Calculated properties

NbMnCo (Imma), (112) face
functional: r²SCAN
E_surf: 2.47 J/m^2

La5CSb3 (P63/mcm), (21-30) surface
functional: r²SCAN
E_surf: 0.82 J/m^2